Simulation summary

Q: What does r2SCAN+D3(BJ) give for a sheet of triclinic NbS₃ (1 ML)?
A: The cleaving energy is 0.39 J m⁻².

Q: What does HSE06 give for In₂Ga₂Al₃Sb₇ (Imm2, No. 44)?
A: The calculated widest gap in the density of states around EF is 1.141 eV and the calculated occupied-unoccupied gap is 1.141 eV.